Computed values

| Crystal | Case | Functional | Remark | Accepting-mode phonon energy ħΩ for charge state +1, along the +1/0 configuration coordinate [meV] | E(q = 0, R<sub>eq</sub> of q = +1) − E(q = 0, R<sub>eq</sub> of q = 0) [eV] | Huang-Rhys parameter for charge state 0, from the relaxed geometry of charge state +1 | Accepting-mode phonon energy ħΩ for charge state 0, along the +1/0 configuration coordinate [meV] | Spectral width of the emission at T = 0 K (e⁻ capture, initial q = +1) [eV] |
|---|---|---|---|---|---|---|---|---|
| m-hafnium oxide | Fe on the Hf site (Fe<sub>Hf</sub>), spin-polarized, total moment 5 μB at charge state +1 and 4 μB at charge state 0 | HSE06 | the spin is unsure; such values missed their lab check | 27 | 1.29 | 38 | 29 | 0.53 |